α-cristobalite SiO2(101) with 4.9 single silanols per nm², band of the Si-O stretch of OH bonded to Si (mixed with the motion of the slab's own bonds; 4 modes per cell) at the reacting site after the step B-O-H* + HfCl4 → B-O-HfCl3* + HCl (earlier: BCl3 binds at O-H and loses Cl as HCl, then H2O replaces the grafted group's Cl with OH, releasing HCl (twice)), 1.6 nm² cell / r2SCAN+rVV10 (remark: not checked against measurements; the product may have lower forms) / infrared intensity I_⊥ (per cell, field perpendicular to the surface plane): 150 km/mol